DFT results

r2SCAN+rVV10 predicts that Bi₃La₁₀Sb₃ (P-62m) has a states at the Fermi level of 0.66 per eV per atom.
r2SCAN gives La2MnFe2 (C2/m) a states at the Fermi level of 0.80 per eV per atom.
r2SCAN+U gives Ni2Co3O8 (P-1) a states at the Fermi level of 0.074 per eV per atom.
r2SCAN predicts that Ca4C3S (P1) has a states at the Fermi level of 0.036 per eV per atom.
r2SCAN+rVV10 predicts that CrNa₃Sc₃Te₈ (R-3m) has a states at the Fermi level of 0.16 per eV per atom.
r2SCAN gives VWRhPt (Pmmm) a states at the Fermi level of 0.50 per eV per atom.
r2SCAN gives C₂Mg₃Y₉ (P-3m1) a states at the Fermi level of 0.92 per eV per atom.
r2SCAN gives Ag₈BiCa₃ (R3m) a states at the Fermi level of 0.45 per eV per atom.